formula, symmetry, system, method, remark, harmonic ¹⁴N → ¹⁵N isotope shift for the defect N atom [1/cm], ¹⁶O → ¹⁸O isotope shift of the harmonic frequency for an O atom 1.23 Å from the defect N atom [1/cm]
InGaZnO₄, P2/m, "nitrogen-on-oxygen substitution complexed with the indium vacancy (NO–VIn), Ga and Zn ordered in rows, charge +4, C1 symmetry, local vibrational mode: the highest of 5", r²SCAN, "its lab check passed, but had no case like this; the structure may be metastable in r2SCAN", -35.4, -16.2